Simulation summary

Q: What does DFT-PBEsol give for NaCl-type BaS(110) surface (13.7 Å film)?
A: The electron affinity is 2.10 eV.
Measurements on BaS (cubic, Fm-3m) find an electron affinity of 0.84 eV (800 K).

Q: What does DFT-PBE give for a neutral O vacancy (next to 1 Ti) in Ba2TiSnO6 [Amm2] (30-atom cell)?
A: The calculated widest gap near the Fermi level is 1.987 eV and the calculated gap between filled and empty levels is 0.000 eV.

Q: What does SevenNet-0 (machine-learned potential) give for RbNa3Li4O4 [Pm]?
A: The elastic Debye temperature is 362.9 K.

Task: estimate the DFT-PBEsol result for Ba₂RuTaO₆ [No. 123].
Answer: magnetic moment 0.10 μB per atom

Task: estimate the DFT (LDA) result for a sheet of GeSb2Te4 (remark: doubtful).
Answer: electron affinity 4.55 eV

Task: estimate the DFT (r2SCAN) result for rutile-type WO₂(100) surface (5.0 Å film).
Answer: surface energy 2.04 J/m²

Q: What does r²SCAN+D3(BJ) give for the neutral point defect Sᵢ in Ga₄TeSe₂S [No. 156] (32-atom cell, from the pure elements) (remark: doubtful)?
A: The formation energy is 0.86 eV.

Q: What does DFT-PBE give for zinc-blende SiGe(110) surface (15.8 Å film, hydrogen-capped)?
A: The electron affinity is 3.55 eV.